Computed values

P + Sc system (two neutral atoms in free space), lowest electronic state found, relative to the separate atoms
functional: scalar-relativistic MP2
remark: not checked against measurements; less sure, as one determinant describes the pair poorly
interaction energy (0.3 Å apart): 2745.2 eV
interaction energy (1.3 Å apart): 19.50 eV

Be + Pt system (two neutral atoms in free space), lowest electronic state found, relative to the separate atoms
functional: scalar-relativistic PBE0
remark: not checked against measurements
interaction energy (0.45 Å apart): 683.4 eV
interaction energy (0.5 Å apart): 499.1 eV
interaction energy (0.6 Å apart): 281.1 eV

an isolated pair of neutral Rb and Rh atoms, lowest electronic state found, relative to the separate atoms
functional: scalar-relativistic CCSD(T)
remark: not checked against measurements; less sure, as one determinant describes the pair poorly
interaction energy (2.2 Å apart): -0.344 eV

an isolated pair of neutral H and Ar atoms, lowest electronic state found, relative to the separate atoms
functional: scalar-relativistic r2SCAN
remark: not checked against measurements
interaction energy (0.05 Å apart): 3726.9 eV
interaction energy (0.07 Å apart): 2390.8 eV
interaction energy (0.1 Å apart): 1433.3 eV
interaction energy (0.125 Å apart): 1014.0 eV
interaction energy (0.15 Å apart): 753.6 eV
interaction energy (0.2 Å apart): 463.3 eV

Li + Zn system (two neutral atoms in free space), lowest electronic state found, relative to the separate atoms
functional: scalar-relativistic MP2
remark: not checked against measurements
interaction energy (1.3 Å apart): 7.285 eV
interaction energy (1.4 Å apart): 5.421 eV
interaction energy (1.5 Å apart): 4.050 eV
interaction energy (1.6 Å apart): 3.036 eV
interaction energy (1.8 Å apart): 1.756 eV
interaction energy (2 Å apart): 0.918 eV

O + Na system (two neutral atoms in free space), lowest electronic state found, relative to the separate atoms
functional: scalar-relativistic PBE0
remark: not checked against measurements
interaction energy (0.3 Å apart): 945.1 eV
interaction energy (0.35 Å apart): 655.9 eV
interaction energy (0.4 Å apart): 462.2 eV
interaction energy (0.45 Å apart): 330.3 eV
interaction energy (0.5 Å apart): 239.1 eV
interaction energy (0.6 Å apart): 130.7 eV

Co + Sb system (two neutral atoms in free space), lowest electronic state found, relative to the separate atoms
functional: scalar-relativistic MP2
remark: not checked against measurements; less sure, as one determinant describes the pair poorly
interaction energy (1.2 Å apart): 61.82 eV

Sb + Tl system (two neutral atoms in free space), lowest electronic state found, relative to the separate atoms
functional: scalar-relativistic ωB97M-V
remark: not checked against measurements; lacks spin-orbit coupling, which matters here
interaction energy (1.2 Å apart): 146.0 eV
interaction energy (1.3 Å apart): 94.22 eV
interaction energy (1.4 Å apart): 61.19 eV
interaction energy (1.5 Å apart): 39.85 eV
interaction energy (1.6 Å apart): 25.91 eV
interaction energy (1.8 Å apart): 10.60 eV

an isolated pair of neutral In and Lu atoms, lowest electronic state found, relative to the separate atoms
functional: scalar-relativistic PBE0
remark: not checked against measurements
interaction energy (0.4 Å apart): 7781.9 eV
interaction energy (0.45 Å apart): 5363.9 eV
interaction energy (0.5 Å apart): 3779.7 eV
interaction energy (0.6 Å apart): 2030.7 eV
interaction energy (0.7 Å apart): 1159.2 eV
interaction energy (0.8 Å apart): 678.3 eV

Sr + Nb system (two neutral atoms in free space), lowest electronic state found, relative to the separate atoms
functional: scalar-relativistic r2SCAN
remark: not checked against measurements
interaction energy (0.7 Å apart): 770.3 eV
interaction energy (0.8 Å apart): 485.8 eV
interaction energy (0.9 Å apart): 312.0 eV
interaction energy (1 Å apart): 201.5 eV
interaction energy (1.1 Å apart): 131.7 eV
interaction energy (1.2 Å apart): 86.07 eV

Ag + Hf system (two neutral atoms in free space), lowest electronic state found, relative to the separate atoms
functional: scalar-relativistic r2SCAN
remark: not checked against measurements
interaction energy (0.4 Å apart): 7617.0 eV
interaction energy (0.45 Å apart): 5269.0 eV
interaction energy (0.5 Å apart): 3705.8 eV
interaction energy (0.6 Å apart): 1981.3 eV
interaction energy (0.7 Å apart): 1128.2 eV
interaction energy (0.8 Å apart): 656.3 eV

Si + Tl system (two neutral atoms in free space), lowest electronic state found, relative to the separate atoms
functional: scalar-relativistic r2SCAN
remark: not checked against measurements; lacks spin-orbit coupling, which matters here
interaction energy (1.6 Å apart): 9.741 eV
interaction energy (1.8 Å apart): 3.186 eV
interaction energy (2 Å apart): 0.196 eV
interaction energy (2.2 Å apart): -1.450 eV
interaction energy (2.4 Å apart): -2.138 eV